DFT results

| Formula | Symmetry | System | Functional | Remark | Total magnetic moment per atom [μB/atom] |
|---|---|---|---|---|---|
| intermetallic TiMn₂Pt₃ (010) | Cmmm, no. 65 | thickness t = 5.9 Å | r2SCAN+SOC | not the ground state; doubtful | 1.32 |
| Cs2KNiF6 | Fm-3m | (110) surface, 6.3 Å film | DFT-HSE06 | - | 0.10 |
| intermetallic VCu₅ | P2/m, no. 10 | - | DFT-r2SCAN | - | 0.45 |
| potassium palladium cobalt sulfide (K₂Pd₂CoS₄) | Fmmm, no. 69 | - | PBEsol+SOC | - | 0.11 |
| NdCuAl3 | I4mm | - | DFT-PBEsol | - | 0.67 |
| vanadium selenide (V₅Se₄) | I4/m, no. 87 | (110) surface plane, thickness t = 6.5 Å | DFT-PBEsol | - | 0.21 |
| PdNi | - | (11-20) film, about 8 Å thick, with Ru for the outermost Pd | DFT-HSE06 | - | 1.04 |
| calcium vanadium oxide (CaV₃O₈) | C2/m, no. 12 | (110) surface plane, thickness t = 14.0 Å | DFT-r2SCAN | - | 0.08 |
| intermetallic Mn₃Fe₄Co | Pmm2, no. 25 | - | DFT (LDA) | - | 0.00 |
| CuCrS₂ (copper chromium disulfide) | R3m, no. 160 | - | SCAN | - | 0.75 |
| intermetallic Ag₆NiRh₂Au₃ | Cmmm, no. 65 | - | DFT-r2SCAN | - | 0.19 |
| magnesium yttrium cobalt oxide (MgY₂CoO₆) | R3̄, no. 148 | - | r2SCAN-L | - | 0.10 |
| intermetallic VPdAu (110) | I4mm, no. 107 | thickness t = 3.9 Å | PBEsol+SOC | doubtful | 0.47 |
| barium cobalt vanadium oxide (Ba₂CoVO₆) | Fm3̄m, no. 225 | - | WC | doubtful: the run may have ended in a false, metastable or unconverged electronic or spin state | 0.30 |
| TiCl3 | C2/c | - | r2SCAN+D3(BJ) | - | 0.25 |
| CrSCl (chromium thiochloride) | Pmmn, no. 59 | ultrathin sheet, layer count 2 | LDA+U | - | 1.00 |